Computed values

The (11-20) surface of layered LiCoO2 (R-3m) (7.0 Å film) was studied in GGA-PBEsol, where its vacuum work function equals 4.34 eV. As measured, LiCoO2 (R-3m) has a work function of 4.36 eV (p-type).

a (11-20)-oriented rhombohedral VCoNiSi3 surface (R3m) (film thickness 3.8 Å) was studied in GGA-PBEsol, where its vacuum work function equals 4.77 eV.

The (0001) surface of rhombohedral Sb (R-3m) (14.7 Å film) was studied in DFT-LDA, where its vacuum work function equals 4.43 eV. Experiment gives Sb (rhombohedral, R-3m) a work function of 4.6 eV.

Within DFT-LDA, a (110)-oriented tetragonal Hf2MnCo surface (P4/mmm) (film thickness 6.6 Å) (remark: doubtful) is found to have a vacuum work function of 4.12 eV.